| crystal | system | functional | remark | result |
|---|---|---|---|---|
| Ru(0001), with a quarter layer of O in hcp hollows (2×2) | C atom (bonded to 3 H and N; one of 2 alike) of intact adsorbed 1,3-dimethylimidazol-2-ylidene, coverage 0.99 per nm² | PBEsol ΔSCF on r²SCAN+rVV10 geometries | its lab check passed, but had no case like this; a bond of the surface opens | BE(C 1s) relative to the Fermi edge with single-line experimental calibration 286.10 eV |
| adsorbate-free CoSi2(111) cut to expose an intact Si-Co-Si sandwich layer | C atom (in C8H21N2Si; bonded to 3 C and N; C-C 1.52 to 1.53 Å, C-N 1.52 Å) of reacted SiH2(NHtBu)2 (split into C8H21N2Si (on Co and Si) and H (on Co and Si)), areal coverage of 0.91 per square nanometer | RPBE ΔSCF on r²SCAN+rVV10 geometries | its lab check passed, but had no case like this; other products may be lower | BE(C 1s) relative to the Fermi edge with single-line experimental calibration 286.14 eV |
| α-cristobalite SiO2(101) surface with 4.9 single silanol groups per nm² | C atom (in C3H7Cl2Si; bonded to 2 H, C and Si) of the adsorbed product of the step O-H* + Si(nPr)Cl3 → O-Si(nPr)Cl2* + HCl, areal coverage of 0.61 per square nanometer | HSE06 ΔSCF on r²SCAN+rVV10 geometries | its lab check passed, but had no case like this; the product may have lower forms | EB(C 1s) (adsorbate-free surface E_vac = 0, calibrated to one experimental line) 290.24 eV |
| clean Pt(111) | C atom (in C2H6N; bonded to 3 H and N; one of 2 alike) of the adsorbed product of the step SiMe3(NMe2) → SiMe3* + NMe2*, areal coverage of 0.94 per square nanometer | r²SCAN ΔSCF on r²SCAN+rVV10 geometries | its lab check passed, but had no case like this; the program warned about the relaxation's electronic state; the product may have lower forms | BE(C 1s) relative to the Fermi edge with single-line experimental calibration 284.77 eV |
| bare Mo(110) | C atom (in C12H11Mo; bonded to 2 C and Mo, and to 2 Mo of the surface) of reacted Mo(C6H6)2 (split into C12H11Mo (on Mo) and H (on Mo)), coverage 0.89 per nm² | RPBE ΔSCF on r²SCAN+rVV10 geometries | its lab check passed, but had no case like this; other products may be lower | BE(C 1s) relative to the Fermi edge with single-line experimental calibration 284.21 eV |
| hydroxylated monoclinic HfO2(-111), with 2.3 terminal OH and 2.3 bridging OH per nm² | C atom (bonded to 2 H, C and Al; C-C 1.54 Å, C-Al 1.98 Å) of intact adsorbed AlEt3, coverage 0.76 per nm² | r²SCAN ΔSCF on r²SCAN+rVV10 geometries | its lab check passed, but had no case like this; a bond of the surface opens | EB(C 1s) (adsorbate-free surface E_vac = 0, calibrated to one experimental line) 288.00 eV |
| TiN(111), with a full layer of NH in the places of the next N | C atom (in C3H9Si; bonded to 3 H and Si; one of 3 alike) of the adsorbed product of the step N-H* + SiMe3(NMe2) → N-SiMe3* + HNMe2, coverage 1.08 per nm² | RPBE ΔSCF on r²SCAN+rVV10 geometries | its lab check passed, but had no case like this; an idealized termination; the product may have lower forms; the hole is probably overscreened in this small cell | BE(C 1s) relative to the Fermi edge with single-line experimental calibration 284.95 eV |
| Si(100)-(2×1), with one H on each dimer atom | C atom (in C2H5; bonded to 3 H and C) of reacted C2H4 (turned into C2H5 (with H from the slab, on Si)), coverage 0.85 per nm² | PBEsol ΔSCF on r²SCAN+rVV10 geometries | other products may be lower | EB(C 1s) (adsorbate-free surface E_vac = 0, calibrated to one experimental line) 289.31 eV |
| gaseous 1-isopropylcyclopentadiene (iPrCpH) | C atom (bonded to H and 2 C; C-C 1.35 to 1.50 Å), isolated molecule | RPBE ΔSCF on r²SCAN+rVV10 geometries | - | C 1s core-electron binding energy (CEBE) relative to vacuum after calibration to a single measured line 289.58 eV; C 1s binding energy shift relative to C bonded to 4 H in gas-phase CH4 -1.26 eV |
| bare alpha-Al2O3 (0001) | C atom (in C9H24HfN3; bonded to 3 H and C; 3.2 Å above the adsorbate-free surface's top heavy atom; one of 2 alike) of the adsorbed product of the step Hf(NEtMe)4 → Hf(NEtMe)3* + NEtMe*, areal coverage of 0.73 per square nanometer | r²SCAN ΔSCF on r²SCAN+rVV10 geometries | its lab check passed, but had no case like this; the product may have lower forms | EB(C 1s) (adsorbate-free surface E_vac = 0, calibrated to one experimental line) 289.72 eV |
| clean InP(110) | C atom (bonded to 2 H, C and S) of intact adsorbed EtSH, areal coverage of 0.68 per square nanometer | r²SCAN ΔSCF on r²SCAN+rVV10 geometries | its lab check passed, but had no case like this | EB(C 1s) (adsorbate-free surface E_vac = 0, calibrated to one experimental line) 290.76 eV |
| bare amorphous InGaZnO4 | C atom (in C2H8NSi; bonded to 3 H and N; C-N 1.50 Å) of reacted SiH3(NMe2) (split into C2H8NSi (on O and Zn) and H (on Ga)), coverage 0.86 per nm² | HSE06 ΔSCF on r²SCAN+rVV10 geometries | its lab check passed, but had no case like this; one small patch, and a learned potential made the glass; other products may be lower | EB(C 1s) (adsorbate-free surface E_vac = 0, calibrated to one experimental line) 291.92 eV |